10^19.4 cm⁻³ Ta-doped WSe2 from growth at 1000 °C and anion share 0.6 | VASP (PBEsol with hybrid band edges) (remark: in holes, at the solubility limit) | log10 of the doping limit in cm⁻³: 20.76
10^19 cm⁻³ Nb-doped MoS2 from growth at 700 °C and anion share 0.1 | VASP (PBEsol with hybrid band edges) (remark: in holes, at the solubility limit) | log10 of the doping limit in cm⁻³: 18.41
10^20.3 cm⁻³ Na-doped SnSe from growth at 700 °C and anion share 1 | HSE (33% exact exchange) defect energies in mass action (remark: in holes, at the solubility limit) | log10 of the doping limit in cm⁻³: 20.13
sodium-doped SnSe containing 35 mol% SnS, with a dopant concentration of 10^19.86 cm⁻³, grown at 510 °C and anion share 1 | HSE (33% exact exchange) defect energies in mass action (remark: in holes, at the solubility limit) | log10 of the doping limit in cm⁻³: 19.70